Simulation summary

formula & symmetry & system & method & remark & result & measured \\
\hline
Pb$_{4}$SSe$_{2}$Te & #10 & - & BEEF-vdW & doubtful & electron effective mass 0.17 m_0 & - \\
AgAl5 & P-3m1 & - & HSE12s & - & density of states N(E) averaged over approximately E$_{F}$ ± 0.2 eV 0.321 states/eV per atom & - \\
KSnP & R3m & - & DD-RSH-CAM & - & calculated energy gap 1.48 eV & - \\
ClSeV & #11 & - & rVV10 & doubtful: the run may have ended in a false, metastable or unconverged electronic or spin state & total magnetic moment per atom 0.11 Bohr magnetons per atom & - \\
Ga$_{5}$LaNi$_{2}$ & #71 & - & DFT-r2SCAN & - & density of states N(E) averaged over approximately E$_{F}$ ± 0.4 eV 0.324 states/eV per atom; maximum zone-centre phonon frequency ω$_{max}$ of the modelled cell 321.6 1/cm & - \\
Ce$_{2}$H$_{4}$Te & #166 & - & DFT-HSE06 & - & V/N 15.9 Å^3/atom & - \\
AlGePt & #216 & - & AM05 & doubtful & density of states N(E) averaged over approximately E$_{F}$ ± 0.4 eV 0.316 states/eV per atom & - \\
SrSnV2O8 & P-3m1 & -3% biaxial strain in the (11-20) plane & DFT-r2SCAN & - & lowest ω$_{opt}$(Γ) (< 0 if imaginary) -57.46 1/cm; orientationally averaged electronic relative permittivity ε$_{r}$,∞ 3.490; directionally averaged long-wavelength refractive index 1.868 & - \\
N$_{2}$OTi$_{2}$ & #36 & - & r²SCAN+D3(BJ) & - & orientationally averaged electronic relative permittivity ε$_{r}$,∞ 5.517; directionally averaged long-wavelength refractive index 2.349 & - \\
Cu2GaBiO6 & R3 & - & DFT-r2SCAN & - & V/N 10.8 Å^3/atom & - \\
Au$_{4}$LaZn & #216 & - & DFT-PBEsol & doubtful: two programs disagree under PBEsol & Poisson's ratio (Voigt–Reuss–Hill average) 0.458; shear sound speed (polycrystalline) 0.865 km/s; θ$_{D}$ from the mean sound velocity 108.4 K & - \\
B2 nickel monoaluminide & #221 & +3% shear, axes [110] and [001] & MS-PBEl & - & calculated energy gap 0.00 eV & unstrained NiAl (CsCl structure, Pm-3m): band gap 0 eV (metallic, no gap) \\